DFT results

DFT (r2SCAN) run on Ir/Ge (110) interface finished: interface energy = 0.48 J m-2
DFT (r2SCAN) run on Ni3B/GaP (110) interface finished: interface energy = 0.74 J m-2